Calculated properties

| formula | case | method | remark | result |
|---|---|---|---|---|
| Ru(10-10) slab with a single Si-for-Ru substitution at 4.6 Å depth | - | RPBE on rescaled rev-vdW-DF2 geometries | the same calculation in rev-vdW-DF2 missed its lab check on pure metals | substitution energy (Si taken from solid Si, Ru returned to solid Ru) -0.36 eV |
| substitutional Sb at the Ni site 0.3 Å below the Ni/Si-terminated NiSi(111) surface | antimony atom shifts off its nominal site on relaxing, crystal axes b < a < c | r²SCAN+rVV10 on rescaled rev-vdW-DF2 geometries | the same calculation in rev-vdW-DF2 missed its lab check on pure metals | substitution energy (Sb taken from gaseous SbH3 minus 3/2 H2, Ni returned to ferromagnetic solid Ni) -0.90 eV |
| Ni in place of one Si atom 4.4 Å below the Si-terminated tetragonal MoSi2(112) surface | - | RPBE on rescaled rev-vdW-DF2 geometries | the same calculation in rev-vdW-DF2 missed its lab check on pure metals | substitution energy (Ni taken from ferromagnetic solid Ni, Si returned to solid Si) 1.71 eV |
| B in place of one Si atom 5.1 Å below the Si-terminated C49-TiSi2(021) surface | axes a < c < b | BEEF-vdW on rescaled rev-vdW-DF2 geometries | the same calculation in rev-vdW-DF2 missed its lab check on pure metals; the real surface would probably be partly covered by its own adatoms | substitution energy (B taken from gaseous BH3 minus 3/2 H2, Si returned to solid Si) 0.43 eV |
| Cu(111) slab with a single Ti-for-Cu substitution at 4.1 Å depth | - | rev-vdW-DF2 | this method missed its lab check on pure metals | substitution energy (Ti taken from solid Ti, Cu returned to solid Cu) 0.15 eV |